DFT results

| formula | space group | case | method | remark | result |
|---|---|---|---|---|---|
| defect chalcopyrite HgGa2Se4 | - | (110) in-plane biaxial strain of -1% | WC | - | direction-averaged hole mass mh (harmonic mean) 0.245 m_e |
| HfSiC2 | R3m | - | PBE | doubtful | direction-averaged hole mass mh (harmonic mean) 1.320 m_e |
| SnI2 | - | nanosheet | MS2 | - | direction-averaged hole mass mh (harmonic mean) 0.950 m_e |
| Be3ZnO4 | Amm2 | +2.4% [001]/[010] shear strain | PBEsol | - | direction-averaged hole mass mh (harmonic mean) 1.334 m_e; strain energy 0.768 meV per atom; shear stress τ 1.218 GPa |